HfSeS (P-3m1), I substituting for Se (site 1 of 2), 1 in 16 by PBE+D3(BJ) → substitutional energy 0.18 eV
monoclinic ordered Hf0.6Zr0.4N (No. 12) by DFT (PBE) → near-Fermi-level density of states (DOS, window half-width ≈ 0.4 eV) 0.316 states/eV per atom
rhombohedral AlGaMgS4 (No. 160) by vdW-DF-C09 → calculated minimum direct band gap 0.408 eV
Ga3Al2PSb4 (Imm2) by DFT (PBEsol) → calculated minimum direct band gap 0.265 eV
molybdenite (molybdenum(IV) sulfide) (No. 194), P_S defect, under +0.75% of biaxial strain in the (0001) plane, 1 in 16 by PBE+D3(BJ) → a 3.173 Å, c-axis lattice parameter 11.84 Å, mean dopant-site bond length (CN = 3) 2.412 Å, ΔV_atom/V_atom -1.803 %
Bi3SbTe6 (Cm), sheet, 2 layers by r²SCAN+D4 (remark: doubtful) → electron affinity 4.35 eV
tetragonal RbAuO (No. 139) by DFT (PBEsol) → a 9.872 Å, c-axis lattice parameter 5.801 Å
trigonal ordered Cd0.5Hg0.5Te (No. 156), neutral H_i defect, 36-atom cell by DFT (PBEsol) → displacement d_max of the most displaced host atom 0.682 Å